Q: What does WC give for lithium lanthanum iron oxide (LiLa₂FeO₆) (space group R3̄) (uniaxial [0001] strain of +1.5%) (remark: not the ground state)?
A: The largest spin moment on one atom is 2.290 μB.

Task: estimate the HSE06 result for sodium iron ruthenium selenide (Na₂FeRuSe₆) (space group R3̄) (remark: doubtful).
Answer: largest spin moment on one atom 3.493 μB

Task: estimate the PBEsol result for H4MnAs3NS6 (space group R3).
Answer: largest spin moment on one atom 4.164 μB

Task: estimate the r2SCAN+rVV10 result for MnBr3 (space group R-3) (spins alternating (10-10) planes).
Answer: largest spin moment on one atom 3.869 μB and energy relative to the ferromagnetic start -82.66 meV per Mn atom

Task: estimate the r²SCAN result for Cd4Mn6TeS3Se6 (space group Pm) (spins ferromagnetic).
Answer: largest spin moment on one atom 4.477 μB

Task: estimate the LDA result for full-Heusler MnCo₂Si (ε_biax = +2% in the (111) plane).
Answer: largest spin moment on one atom 2.870 μB, energy relative to the unstrained cell 13.34 meV/atom and mean in-plane stress, positive in tension 9.942 GPa
Experimentally, unstrained MnCo2Si (L21, Fm-3m) has an ordered moment of 3.6 μB (for Mn).

Q: What does r²SCAN give for the W-Ru compound WRu (space group Pm3̄m) (in the unit cell of TiRu)?
A: The largest spin moment on one atom is 0.711 μB.

Task: estimate the GAM result for magnesium nickel oxide (MgNi₂O₃) (space group C2/m).
Answer: largest spin moment on one atom 1.543 μB

Q: What does HSE06 give for Cu₂CrSiSe₄ (space group I4̄2m)?
A: The largest spin moment on one atom is 3.705 μB.

Q: What does PBEsol give for calcium manganese antimonide (CaMnSb₂) (space group P4/nmm) (ε_biax = +1.5% in the (001) plane)?
A: The largest spin moment on one atom is 3.465 μB, the energy relative to the unstrained cell is 3.689 meV/atom and the mean in-plane stress, positive in tension is 1.616 GPa.

Q: What does r2SCAN+rVV10 give for chromium silver zinc oxide (Cr₄AgZnO₈) (space group F4̄3m) (remark: doubtful: the result may have an error that comes from the set-up or the analysis)?
A: The largest spin moment on one atom is 2.457 μB.

Q: What does WC give for KMnBiCl6 (space group P312) (spins ferromagnetic)?
A: The largest spin moment on one atom is 4.328 μB.